When a regular Si-Si bond near the interface of SiO2 on relaxed Si0.5Ge0.5(001) (0.7 Å into the Si0.5Ge0.5 from interface 2, total charge 0, reaction: Si-Si + H2 → Si-H + H-Si) is calculated with HISS (remark: one path at one site in one model; not checked against measurements), the initial-state energy on the reaction path, measured from the bare neutral site and isolated H$_2$ is 0.26 eV, the ΔE$_{TS}$ vs. neutral site + H$_2$(g) is 2.53 eV and the final-state energy relative to the isolated neutral site and gas-phase H$_2$ is 1.19 eV.

We ran HISS on V_O near the SiO$_2$/polar-face 4H-SiC interface (model 3) (5.6 Å into the amorphous SiO2 from interface 1, the Si face, (0001), of 4H-SiC against SiO2, total charge 0, reaction: Si-Si + H2 → Si-H + H-Si) (remark: one path at one site in one model; may include a change elsewhere in the stack; not checked against measurements) and found that its initial-state energy on the reaction path, measured from the bare neutral site and isolated H$_2$ is 0.01 eV, its ΔE$_{TS}$ vs. neutral site + H$_2$(g) is 1.96 eV and its final-state energy relative to the isolated neutral site and gas-phase H$_2$ is -1.77 eV.

When an O vacancy near the interface of amorphous SiO2 on β-Ga2O3(-201) (2.9 Å into the β-Ga2O3 from interface 1, total charge 0, reaction: the O vacancy + H2 → 2 H on its cations) is calculated with HSE06 (remark: one path at one site in one model; not checked against measurements), the initial-state energy on the reaction path, measured from the bare neutral site and isolated H$_2$ is 0.39 eV, the ΔE$_{TS}$ vs. neutral site + H$_2$(g) is 0.85 eV and the final-state energy relative to the isolated neutral site and gas-phase H$_2$ is -0.64 eV.

We ran HISS on an O vacancy near the interface of amorphous HfO$_2$ on one-layer WSe$_2$ (6.3 Å into the amorphous HfO2 from interface 1, total charge 0, reaction: among the atoms of the O vacancy + H2, a step that breaks Hf-O, Hf-O, Hf-O and Hf-H and forms Hf-H and Hf-O) (remark: one path at one site in one model; the start differs between HSE06 and r2SCAN; not checked against measurements) and found that its initial-state energy on the reaction path, measured from the bare neutral site and isolated H$_2$ is -1.21 eV.

When an O monovacancy near the interface of Al$_2$O$_3$-capped, In-terminated InAs(001) (0.4 Å into the amorphous Al2O3 from interface 1, the upper cation-terminated (001) face of InAs against Al2O3, total charge 0, reaction: the O vacancy + H2 → 2 H on its cations) is calculated with r²SCAN+rVV10 (remark: one path at one site in one model; the H2 is bound to the site; an end point may not be fully relaxed; may include a change elsewhere in the stack; the path dips below its start; the reactants have a lower arrangement; not checked against measurements), the initial-state energy on the reaction path, measured from the bare neutral site and isolated H$_2$ is 0.37 eV.

When a regular Ge-Ge bond near the interface of GeO2 on Ge(001) (model 2) (0.0 Å into the Ge from interface 1, total charge 0, reaction: Ge-Ge + H2 → Ge-H + H-Ge) is calculated with RPBE (remark: one path at one site in one model; not checked against measurements), the initial-state energy on the reaction path, measured from the bare neutral site and isolated H$_2$ is 0.67 eV, the ΔE$_{TS}$ vs. neutral site + H$_2$(g) is 2.65 eV and the final-state energy relative to the isolated neutral site and gas-phase H$_2$ is 1.22 eV.

We ran HISS on an O vacancy (V_O) near the interface in La-doped HfO$_2$ on SiO$_2$ on Si(001) (1.8 Å into the amorphous HfO2 from interface 2, the first interface of SiO2 with HfO2, total charge 0, reaction: among the atoms of the O vacancy + H2, a step that breaks La-H, Hf-H and Hf-H and forms La-H, Hf-H and Hf-H) (remark: one path at one site in one model; not checked against measurements) and found that its initial-state energy on the reaction path, measured from the bare neutral site and isolated H$_2$ is -1.74 eV and its final-state energy relative to the isolated neutral site and gas-phase H$_2$ is -1.74 eV.

When a near-interface O vacancy at Al$_2$O$_3$ on cation-terminated In$_{0.5}$Ga$_{0.5}$As(001) (2.0 Å into the amorphous Al2O3 from interface 1, the upper cation-terminated (001) face of In0.5Ga0.5As against Al2O3, total charge 0, reaction: the O vacancy + H2 → 2 H on its cations) is calculated with HSE06 (remark: one path at one site in one model; not checked against measurements), the initial-state energy on the reaction path, measured from the bare neutral site and isolated H$_2$ is 0.07 eV, the ΔE$_{TS}$ vs. neutral site + H$_2$(g) is 0.76 eV and the final-state energy relative to the isolated neutral site and gas-phase H$_2$ is -1.04 eV.

We ran r²SCAN+rVV10 on an O vacancy near the interface of amorphous Hf0.5Zr0.5O2 on amorphous SiO2 (1.2 Å into the amorphous Hf0.5Zr0.5O2 from interface 1, total charge 0, reaction: the O vacancy + H2 → 2 H on its cations) (remark: one path at one site in one model; the H2 is bound to the site; the start differs between HSE06 and r2SCAN; not checked against measurements) and found that its initial-state energy on the reaction path, measured from the bare neutral site and isolated H$_2$ is 0.38 eV.